Computed values

Zn substituting for Fe in Sr3Fe2GaO9 [P-3m1] (1 in 6) was studied in PBEsol+DMFT, where its highest long-lived on-site d-electron moment in the paramagnetic (PM) phase equals 2.954 Bohr magnetons and its max. d-shell μ_inst equals 3.210 Bohr magnetons.